The (10-11) facet of Br1 C1 Gd2 (space group P63/mmc) (outermost layer Br, subsurface Gd and C) was studied in r2SCAN, where its work function equals 2.39 eV.
Silicon on the hafnium site neighboring barium on the hafnium site (Si(Hf)–Ba(Hf)) in monoclinic hafnium dioxide (space group P21/c) was studied in HSE06 (remark: the host may rearrange around Ba_Hf–Si_Hf(0); the host may rearrange around Ba_Hf(0)), where its binding energy (positive if they attract) (Ba_Hf(0) + Si_Hf(0) → Ba_Hf–Si_Hf(0)) equals 2.06 eV.
Within HSE06, the (010) surface of Ba2BiInS5 (space group Cmc21) (ending in S over S, from the bulk band edges) is found to have an ionization energy of 6.33 eV.
Within r²SCAN+rVV10 with HSE06 band edges, Sc2 Se2 Te1 (space group Immm) is found to have a p type limit above valence band of 0.24 eV and a n type limit below conduction band of -0.38 eV.
Within r2SCAN, K(i) diffusion in gallium(III) arsenide (space group F-43m) (zinc-blende, +1 charge state) is found to have a migration barrier (in all three dimensions) of 1.36 eV.
Within r²SCAN+rVV10 with HSE06 band edges, Nd on Zn's site in ZnAl2Te4 (space group I-4) (remark: 4f levels left out) is found to have a transition level above valence band (+1/0) of 1.76 eV and a transition level below conduction band (+1/0) of 0.68 eV.
Within HSE06, the (102) facet of Ba1 La2 O5 Zn1 (space group I4/mcm) (outermost layer La, subsurface O, from the bulk band edges) is found to have an ionization energy of 4.75 eV.
Within r²SCAN with HSE06 band edges, a barium vacancy (V(Ba)) in Ba2 O6 Pt1 Zr1 (space group Fm-3m) (remark: further charges may be stable) is found to have a unpaired electrons (charge -1) of 1 and a unpaired electrons (charge -2) of 0.00.
Within r²SCAN with HSE06 band edges, fluorine on the sulfur site (F(S)) in beta-copper thiocyanate (space group P63mc) (in equilibrium with the competing phases the host would decompose into) (remark: further charges may be stable) is found to have a formation energy with Fermi level in mid gap of 0.27 eV.
The (101) facet of As2 Ca1 Co2 (space group I4/mmm) (outermost layer As, subsurface Co) was studied in r2SCAN, where its outer atoms move out from slab middle (As) equals 0.08 Å.
Nitrogen on the oxygen site neighboring chlorine on the oxygen site (N(O)–Cl(O)) in α-aluminium oxide (space group R-3c) was studied in HSE06 (remark: the host may rearrange around Cl_O(-1)), where its binding energy (positive if they attract) (Fermi level at the conduction band's bottom) equals -0.03 eV.
Cr1 S8 Sb3 (space group R-3m) was studied in r²SCAN+rVV10, where its layer thickness between outermost nuclei equals 3.11 Å, its layer strain when freed equals 0.0 %, its layer spacing in the crystal equals 5.87 Å and its shortest contact between layers equals 3.50 Å.